Calculated properties

According to r2SCAN+D4, La5Au2Bi3Sb2 [R3m] has an atomic volume of 32.0 A^3/atom.